Q: What does optB88-vdW give for a neutral Co interstitial in SrCo2Ga3 (Cmcm) (supercell size: 24 atoms)?
A: The near-Fermi-level density of states (DOS, window half-width ≈ 0.4 eV) is 0.788 states/eV per atom, the near-EF spin polarization is -11.77 %, the total magnetization of the cell is 1.977 μ_B and the maximum atom-resolved spin moment is 1.160 μ_B.

Q: What does HSE06 give for a substitutional Au impurity at the Cu site (site 5 of 5) in AgCu7 (P2/m) (on 1 of 28 sublattice sites)?
A: The near-Fermi-level density of states (DOS, window half-width ≈ 0.4 eV) is 0.220 states/eV per atom.

Task: estimate the r2SCAN result for a neutral Zr monovacancy (next to 6 Bi, 1 Hf and 3 Zr) in HfZr3Bi4 (Pmmn) (supercell size: 32 atoms).
Answer: near-Fermi-level density of states (DOS, window half-width ≈ 0.4 eV) 0.574 states/eV per atom

Q: What does r2SCAN give for a neutral Ge monovacancy (next to 2 Ge, 5 Pt and 1 W) in WPt2Ge3 (Pmc21) (supercell size: 24 atoms)?
A: The near-Fermi-level density of states (DOS, window half-width ≈ 0.4 eV) is 0.324 states/eV per atom.

Q: What does rVV10 give for a substitutional As impurity at the Se site (site 1 of 4) in TiZr2TaSe8 (C2/m) (on 1 of 16 sublattice sites)?
A: The near-Fermi-level density of states (DOS, window half-width ≈ 0.4 eV) is 0.377 states/eV per atom.

Task: estimate the optB88-vdW result for a substitutional Lu impurity at the Y site in YPtSi (Pnma) (on 1 of 8 sublattice sites).
Answer: near-Fermi-level density of states (DOS, window half-width ≈ 0.4 eV) 0.405 states/eV per atom

Task: estimate the BEEF-vdW result for MgNiPd3Ag4 (Imm2).
Answer: near-Fermi-level density of states (DOS, window half-width ≈ 0.4 eV) 0.771 states/eV per atom and MgPd4Ag4–MgNi4Ag4 mixing energy (I4/mmm endmembers as reference) 13.3 meV/atom

Q: What does mBEEF give for a neutral C interstitial in Zr4NbN5 (R-3m) (30-atom cell)?
A: The near-Fermi-level density of states (DOS, window half-width ≈ 0.4 eV) is 0.293 states/eV per atom.

Task: estimate the optPBE-vdW result for a neutral Al-on-Ti antisite defect (site 1 of 2) in Ti2Ir2Co2ZnAl (P-4m2) (supercell size: 32 atoms).
Answer: near-Fermi-level density of states (DOS, window half-width ≈ 0.4 eV) 0.452 states/eV per atom, near-EF spin polarization 34.51 %, total magnetization of the cell 3.14 μ_B and maximum atom-resolved spin moment 0.518 μ_B

Q: What does optB88-vdW give for a neutral vanadium-on-Nb antisite defect in TiNbV4 (F-43m) (supercell size: 24 atoms)?
A: The near-Fermi-level density of states (DOS, window half-width ≈ 0.4 eV) is 1.663 states/eV per atom.

Task: estimate the OFR2 result for RuCuAl4 (I4/mmm).
Answer: near-Fermi-level density of states (DOS, window half-width ≈ 0.4 eV) 0.466 states/eV per atom

Task: estimate the HSE06 result for LaHf2Pd9 (P4/mmm).
Answer: near-Fermi-level density of states (DOS, window half-width ≈ 0.4 eV) 0.107 states/eV per atom

Q: What does r2SCAN give for Fe4Co2PtNi9 (Pmmm)?
A: The near-Fermi-level density of states (DOS, window half-width ≈ 0.4 eV) is 0.509 states/eV per atom, the near-EF spin polarization is -43.29 % and the maximum atom-resolved spin moment is 3.229 μ_B.

Task: estimate the r2SCAN result for Sb substituting for Al in PdAl2 (Fm-3m) (1 in 32) (remark: doubtful).
Answer: near-Fermi-level density of states (DOS, window half-width ≈ 0.4 eV) 0.319 states/eV per atom

Task: estimate the HSEsol result for N substituting for C in TiTaC2 (I41/amd) (1 in 16).
Answer: near-Fermi-level density of states (DOS, window half-width ≈ 0.4 eV) 0.219 states/eV per atom

Q: What does SCAN give for LaRh6Sn4 (P-6m2)?
A: The near-Fermi-level density of states (DOS, window half-width ≈ 0.4 eV) is 0.458 states/eV per atom.

Q: What does PBEsol give for Sc6Ge2N (Fm-3m)?
A: The near-Fermi-level density of states (DOS, window half-width ≈ 0.4 eV) is 0.994 states/eV per atom.

Q: What does rev-vdW-DF2 give for a neutral C interstitial defect in Ca2Ni4ZnP3 (P-4m2) (supercell size: 30 atoms)?
A: The near-Fermi-level density of states (DOS, window half-width ≈ 0.4 eV) is 0.462 states/eV per atom.

Task: estimate the HSE06 result for Ca substituting for Mg in MgZr4Cu (P4/mmm) (1 in 4).
Answer: near-Fermi-level density of states (DOS, window half-width ≈ 0.4 eV) 0.582 states/eV per atom

Task: estimate the PBEsol result for a substitutional Au impurity at the Ir site in Hf5Ir3 (P63/mcm) (16.7% Au doping).
Answer: near-Fermi-level density of states (DOS, window half-width ≈ 0.4 eV) 0.858 states/eV per atom

Q: What does LDA give for a substitutional W impurity at the Mo site in TiMoS2Te2 (P-6m2) (on 1 of 4 sublattice sites)?
A: The near-Fermi-level density of states (DOS, window half-width ≈ 0.4 eV) is 0.566 states/eV per atom, the total magnetization of the cell is 0.000 μ_B and the maximum atom-resolved spin moment is 0.000 μ_B.

Task: estimate the PBEsol result for a substitutional Pd impurity at the vanadium site in inverse trirutile WV2O6 (on 1 of 8 sublattice sites).
Answer: near-Fermi-level density of states (DOS, window half-width ≈ 0.4 eV) 0.500 states/eV per atom, near-EF spin polarization 53.22 %, total magnetization of the cell 10.78 μ_B and maximum atom-resolved spin moment 1.293 μ_B

Q: What does r2SCAN give for TaSn2 (P3112)?
A: The near-Fermi-level density of states (DOS, window half-width ≈ 0.4 eV) is 0.400 states/eV per atom.

Q: What does HSE06 give for a neutral Cd-on-Ge antisite defect in SrCd2Ge2 (I4/mmm) (supercell size: 25 atoms)?
A: The near-Fermi-level density of states (DOS, window half-width ≈ 0.4 eV) is 0.248 states/eV per atom.

Task: estimate the HSE06 result for a neutral Sr monovacancy (12-fold site) in BaSr2Zn (P4mm) (supercell size: 32 atoms).
Answer: near-Fermi-level density of states (DOS, window half-width ≈ 0.4 eV) 0.938 states/eV per atom

Task: estimate the TPSS result for GeSi8C (R3m).
Answer: near-Fermi-level density of states (DOS, window half-width ≈ 0.4 eV) 0.072 states/eV per atom

Q: What does r2SCAN give for a substitutional Y impurity at the Ca site in CaTi2O4 (Cmcm) (on 1 of 6 sublattice sites)?
A: The near-Fermi-level density of states (DOS, window half-width ≈ 0.4 eV) is 0.433 states/eV per atom.

Task: estimate the PBEsol result for Ca2TiPt3Si4 (P-4m2).
Answer: near-Fermi-level density of states (DOS, window half-width ≈ 0.4 eV) 0.484 states/eV per atom

Task: estimate the r2SCAN result for a substitutional Fe impurity at the Mo site in V6WMo (Amm2) (on 1 of 4 sublattice sites).
Answer: near-Fermi-level density of states (DOS, window half-width ≈ 0.4 eV) 1.168 states/eV per atom

Task: estimate the r2SCAN result for LuAlSi (Cmcm).
Answer: near-Fermi-level density of states (DOS, window half-width ≈ 0.4 eV) 0.272 states/eV per atom

Task: estimate the HSE06+D3(BJ) result for Sn substituting for S in 2H-TaS2 (P63/mmc) (25% Sn).
Answer: near-Fermi-level density of states (DOS, window half-width ≈ 0.4 eV) 0.400 states/eV per atom

Q: What does LDA give for a substitutional F impurity at the B site in hexagonal HfB2 (on 1 of 16 sublattice sites)?
A: The near-Fermi-level density of states (DOS, window half-width ≈ 0.4 eV) is 0.184 states/eV per atom.